At the r2SCAN on r2SCAN+rVV10 geometries level, a Cl atom (in Cl4Mo; bonded to Mo, and to Pd of the surface; one of 4 alike) of the adsorbed product of the step MoCl5 → MoCl4* + Cl* on Pd(111) (clean surface) (coverage 0.95 per nm²) (remark: may be in another magnetic state; the product may have lower forms) shows a Cl Bader charge (ground state) of -0.49 e and an initial-state ΔBE(Cl 2p3/2) range across like atoms (max − min) of 0.12 eV.

At the r2SCAN on r2SCAN+rVV10 geometries level, a Cl atom (in Cl3Zr; bonded to Zr) of reacted ZrCl4 (split into Cl3Zr (on Ga and O) and Cl (on Ga)) on pristine (010) facet of β-phase Ga<sub>2</sub>O<sub>3</sub> (coverage 0.73 per nm²) (remark: the surface is metastable, as it has a lower form; other products may be lower) shows a Cl Bader charge (ground state) of -0.63 e, a Cl Bader charge (core-hole state, incl. hole charge) of 0.09 e and a screening electrons gained by the adsorbate with the core hole (Bader count, which overstates charge transfer) of 0.30.

At the r2SCAN on r2SCAN+rVV10 geometries level, a Cl atom (bonded to In of the surface) of the adsorbed product of the step HfCl4 → HfCl3* + Cl* on bare (110) face of InAs (coverage 0.64 per nm²) (remark: the product may have lower forms) shows a Cl Bader charge (ground state) of -0.64 e, a Cl Bader charge (core-hole state, incl. hole charge) of 0.05 e and a screening electrons gained by the adsorbate with the core hole (Bader count, which overstates charge transfer) of 0.25.

According to r2SCAN on r2SCAN+rVV10 geometries, a Cl atom (in Cl3Hf; bonded to Hf, and to W of the surface) of the adsorbed product of the step HfCl4 → HfCl3* + Cl* on W(110) with one threefold-site O atom per two top-layer W atoms (2×1 periodicity) (coverage 0.88 per nm²) (remark: the product may have lower forms) has a Cl Bader charge (ground state) of -0.62 e, a Cl Bader charge (core-hole state, incl. hole charge) of -0.03 e and a screening electrons gained by the adsorbate with the core hole (Bader count, which overstates charge transfer) of 0.53.

At the r2SCAN on r2SCAN+rVV10 geometries level, a Cl atom (in ClF2; bonded to 2 F, and to O of the surface) of reacted ClF3 (split into ClF2 (on O and Zn) and F (on Zn)) on clean wurtzite ZnO(10-10) (coverage 0.75 per nm²) (remark: other products may be lower) shows a Cl Bader charge (ground state) of 1.15 e.

At the r2SCAN on r2SCAN+rVV10 geometries level, a Cl atom (bonded to Mo, and to Hf of the surface; Cl-Mo 2.60 Å, Cl-surface Hf 2.65 Å) of intact adsorbed MoOCl4 on pristine (-111) facet of m-HfO<sub>2</sub> (coverage 0.76 per nm²) shows a Cl Bader charge (ground state) of -0.64 e, a Cl Bader charge (core-hole state, incl. hole charge) of 0.03 e and a screening electrons gained by the adsorbate with the core hole (Bader count, which overstates charge transfer) of 0.18.

At the r2SCAN on r2SCAN+rVV10 geometries level, a Cl atom (in ClHInO; bonded to In; accepting an H bond from O) of the adsorbed product of the step O-InCl2* + H2O → O-InCl(OH)* + HCl (earlier: InCl3 monomer binds at O-H and loses Cl as HCl) on amorphous InGaZnO<sub>4</sub> bearing 6.9 OH groups per square nanometer (coverage 0.86 per nm²) (remark: one small patch, and a learned potential made the glass; the surface is metastable, as it has a lower form; the product may have lower forms) shows a Cl Bader charge (ground state) of -0.62 e, a Cl Bader charge (core-hole state, incl. hole charge) of 0.09 e and a screening electrons gained by the adsorbate with the core hole (Bader count, which overstates charge transfer) of 0.26.

At the r2SCAN on r2SCAN+rVV10 geometries level, a Cl atom (in Cl4Si2; bonded to Si; one of 2 alike) of reacted Si2Cl6 (split into Cl4Si2 (on La and O) and 2 × Cl (on La)) on adsorbate-free hexagonal La<sub>2</sub>O<sub>3</sub>(0001) (coverage 0.83 per nm²) (remark: other products may be lower; a little less sure, as it converged slowly) shows a Cl Bader charge (core-hole state, incl. hole charge) of 0.02 e and a screening electrons gained by the adsorbate with the core hole (Bader count, which overstates charge transfer) of 0.19.

According to DFT-r2SCAN, a single Cl atom inserted into amorphous W<sub>64</sub>B<sub>20</sub>N<sub>16</sub> (in one cell, at the most stable site, with nearby atoms W 2.45, W 2.49, W 2.66, W 2.73, N 2.77, N 2.81, N 2.81, N 2.82, W 2.93, W 3.09 Å away) (remark: a most stable site has a host atom moved to another place, and a lower one may have been missed; a learned potential made the glass) has a Bader effective charge of Cl of -0.66 e, an estimated partial volume per Cl atom of 16.8 Å^3 and a max. host atom displacement (W moves most) of 1.72 angstrom.